Simulation summary

formula & space group & case & functional & remark & result \\
\hline
Co6Nb2Ta5 & R-3m & (10-11) surface, 12.6 Å film & r2SCAN & - & D(E) averaged from about 0.2 eV below to about 0.2 eV above E_F 1.141 states/eV per atom \\
CuZn2GaTe4 & I-42m & Br substituting for Te, 1 in 16 & r2SCAN & - & unit cell dimension a 6.082 Å; lattice constant c 12.17 Å; average of the 4 shortest interatomic distances from the doping site 2.743 Å; atomic volume change ΔΩ/Ω_0 0.716 % \\
CaMg3Zn8 & Cm & Al_Mg (next to 3 Ca, 1 Mg and 12 Zn), 1 in 9 & HSE06 & - & D(E) averaged from about 0.4 eV below to about 0.4 eV above E_F 0.268 states/eV per atom \\
Ba2TiNbO6 & Fm-3m & neutral Nb vacancy, 40-atom cell & r²SCAN+SOC & - & D(E) averaged from about 0.4 eV below to about 0.4 eV above E_F 0.214 states/eV per atom \\
Li5CuSb2S8 & P1 & - & PBEsol & - & directionally averaged hole effective mass (harmonic mean) 1.241 mₑ; ΔE_mix vs. Pmn21 Cu3SbS4 and Pmn21 Li3SbS4 1.266 meV/atom \\
Pb6SSe2Te3 & P1 & F_i[0], 24-atom cell & TASK & - & theoretical largest spacing between adjacent energy levels near the Fermi level 1.402 eV; theoretical ε(lowest unoccupied) − ε(highest occupied) 0.000 eV \\
BiInO3 & Pnma & Cd_Bi, 1 in 8 & LDA & doubtful & total magnetic moment per cell 0.000 μB; largest single-site spin moment (m_max) 0.000 μB \\
CrNi2Rh & P4/mmm & - & OFR2 & - & total magnetic moment per atom 0.37 μB/atom \\
S4Sc6Te & C2/m & - & r2SCAN & doubtful: the cell and its end members may not have kept one structure & ΔE_mix vs. C2/m Sc6S5 and C2/m Sc6Te5 24.14 meV/atom \\
HfNi4Si4Ti3 & P-43m & - & rSCAN & doubtful: it includes the strain energy of another functional's geometry & heat of formation -0.81 eV atom⁻¹ \\
Cu3Ga9In2La6Zn10 & P2 & far pair & HSE06 & doubtful: it includes the strain energy of another functional's geometry & pair binding energy (negative = bound) 0.219 eV \\
La4Pt & I4/m & H_i[0], 25-atom cell & r²SCAN+D3(BJ)-ATM & - & D(E) averaged from about 0.4 eV below to about 0.4 eV above E_F 1.142 states/eV per atom \\
Al3InP3Sb & R3m & V_Al[0] (next to 1 P and 3 Sb), 32-atom cell & vdW-DF2 & doubtful & total magnetic moment per cell 1.021 μB \\
AuPt2Ru & R-3m & (11-20) surface, 5.5 Å film & r2SCAN & - & specific surface energy 1.96 J/m^2 \\
Mg3Cd4S6Se & Cm & In substituting for Cd (site 1 of 4), 1 in 8 & r2SCAN & - & ΔE_sub 1.20 eV \\
CdMg2Se4Zn & I-42m & (100) surface, 8.9 Å film & r2SCAN & - & electron affinity (EA) 5.51 eV \\
O3SnSr & Imma & Ti_Sr, 1 in 8 & r2SCAN & - & unit cell dimension a 5.753 Å; lattice parameter b 7.906 Å; lattice constant c 5.849 Å; average of the 5 shortest interatomic distances from the doping site 1.977 Å; atomic volume change ΔΩ/Ω_0 0.285 % \\
Pt2Ni12Si7 & P-6 & neutral Pt vacancy (site 2 of 2), 42-atom cell & r2SCAN & - & D(E) averaged from about 0.4 eV below to about 0.4 eV above E_F 0.423 states/eV per atom \\
Al5Ni2Ti & P2/m & In_Al (site 3 of 4), 1 in 20 & HSE06 & - & ΔE_sub 0.94 eV \\
AsLa8P3Te4 & R-3m & As_Te[0] (site 2 of 2), 32-atom cell, from the pure elements & PBEsol & - & formation energy 0.52 eV \\
MnN3Sr3 & Cmcm & - & r2SCAN & - & theoretical largest spacing between adjacent energy levels near the Fermi level 0.354 eV; theoretical ε(lowest unoccupied) − ε(highest occupied) 0.354 eV \\
MgCdSTe & R3m & (11-20) surface, 8.6 Å film & r2SCAN & - & ionization energy 5.77 eV \\
AlCoIrMg & F-43m & Zn_Co, 1 in 8 & r²SCAN+rVV10 & - & D(E) averaged from about 0.4 eV below to about 0.4 eV above E_F 0.299 states/eV per atom; spin polarization P close to the Fermi level -10.38 %; total magnetic moment per cell 1.456 μB; largest single-site spin moment (m_max) 1.439 μB \\
Ca2Ge2NiRh & P-4m2 & Pt_Rh, 1 in 4 & HSE06 & - & D(E) averaged from about 0.4 eV below to about 0.4 eV above E_F 0.605 states/eV per atom \\